First-principles data

| Formula | Symmetry | Theory | Valley splitting of the valence edge in HSE06 [meV] | Excess of the least direct gap over the band gap with spin-orbit coupling in HSE06 [eV] |
|---|---|---|---|---|
| LiZn2AlS4 | I-42m | HSE06 with spin-orbit coupling | 0.000 | 0.00 |
| cubic K₂NiBr₆ | Fm-3m | HSE06 with spin-orbit coupling | 0.000 | 0.12 |